Simulation summary

cubic gallium(III) phosphide in F-43m, antimony replacing phosphorus at the intrinsic stacking fault on the (111) plane, charge 0 by HSE06 on r2SCAN geometries (VASP) (remark: not checked against measurements) => segregation energy (on the site nearest the fault plane, negative if bound) -0.036 eV